DFT results

* V3Cr2Ga (P4/mmm), (001) surface, ending in Ga over V and, on the other side, ending in V over Cr: DFT (r2SCAN) mean specific surface energy 2.11 J/m², average isotropic surface stress (positive = tensile) 3.0 N/m
* MgCrPd6 (P4/mmm), (100) surface, ending in MgCrPd2 over 4 Pd and, on the other side, ending in 4 Pd over MgCrPd2: DFT (r2SCAN) mean specific surface energy 1.68 J/m², average isotropic surface stress (positive = tensile) 1.9 N/m
* Pd3Te2 (R32), (11-20) surface, ending in 2 Te over 2 Pd and, on the other side, ending in Pd over 2 Pd: DFT (r2SCAN) mean specific surface energy 0.79 J/m², average isotropic surface stress (positive = tensile) 0.3 N/m
* Heusler Co2FeGe (Fm-3m), (100) surface, ending in FeGe over 2 Co and, on the other side, ending in 2 Co over FeGe: DFT (r2SCAN) mean specific surface energy 2.52 J/m², average isotropic surface stress (positive = tensile) 3.6 N/m
* Th3Si2(110) surface (P4/mbm), Th-terminated, with 2 Th beneath and, on the other side, Si-terminated, with Th2Si2 beneath: DFT (r2SCAN) mean specific surface energy 1.50 J/m², average isotropic surface stress (positive = tensile) 1.5 N/m
* CrV2S4(100) surface (C2/m), S-terminated, with Cr beneath and, on the other side, S-terminated, with V beneath: DFT (r2SCAN) mean specific surface energy 1.35 J/m², average isotropic surface stress (positive = tensile) 0.3 N/m
* Mo2RhIr(001) surface (Pmm2), Ir-terminated, with Mo beneath and, on the other side, Rh-terminated, with Mo beneath: DFT (r2SCAN) mean specific surface energy 2.48 J/m², average isotropic surface stress (positive = tensile) 3.1 N/m
* V6Ga5(10-10) surface (P63/mmc), terminated by 2 Ga, with 2 V beneath and, on the other side, V-terminated, with Ga beneath: DFT (r2SCAN) mean specific surface energy 2.08 J/m², average isotropic surface stress (positive = tensile) 0.7 N/m